1. Sr₃IrO₆ in P2₁/c: Boltzmann equation in the hybrid HSE06 (remark: without scattering by spins) ratio of the lattice thermal conductivity in HSE06 at 300 K in the best direction to that in the worst 1.2, lattice thermal conductivity in HSE06 at 300 K in the worst direction 1.79 W/(m K), mean lattice thermal conductivity at 300 K by the Boltzmann equation in HSE06 1.95 W/(m K)
2. chromous fluoride (CrF₂) in Pbca: Boltzmann equation in the hybrid HSE06 (remark: without scattering by spins) ratio of the lattice thermal conductivity in HSE06 at 300 K in the best direction to that in the worst 5.9, lattice thermal conductivity in HSE06 at 300 K in the worst direction 1.49 W/(m K), mean lattice thermal conductivity at 300 K by the Boltzmann equation in HSE06 5.52 W/(m K)